TiNbRh2 in P4/mmm / r²SCAN / field gradient Vzz (Ti) 1.05 ×10²¹ V/m² / field gradient's asymmetry (Ti) 0.00 / quadrupole coupling size (Ti) 6.29 MHz / highest NQR line (Ti) 1.35 MHz / field gradient Vzz (Nb) -2.19 ×10²¹ V/m² / field gradient's asymmetry (Nb) 0.00
CuAg5Ga4 in C2/m / r²SCAN / field gradient Vzz (Cu) 1.33 ×10²¹ V/m² / field gradient's asymmetry (Cu) 0.77 / quadrupole coupling size (Cu) 7.08 MHz / highest NQR line (Cu) 3.88 MHz
BaPt2InSn in P21/m / r²SCAN / field gradient Vzz (Ba) 3.37 ×10²¹ V/m² / field gradient's asymmetry (Ba) 0.67 / quadrupole coupling size (Ba) 19.3 MHz / highest NQR line (Ba) 10.3 MHz / field gradient Vzz (In) 2.04 ×10²¹ V/m² / field gradient's asymmetry (In) 0.34
Sc3CoGe2 in Pnma / r²SCAN / field gradient Vzz (Co) 10.6 ×10²¹ V/m² / field gradient's asymmetry (Co) 0.02 / quadrupole coupling size (Co) 108 MHz / highest NQR line (Co) 23.1 MHz